DFT results

crystal  symmetry  functional  remark  highest zone-center phonon [cm-1]
AgZrS2  R3m  PET-OMat-S (machine-learned potential)  without LO-TO splitting  304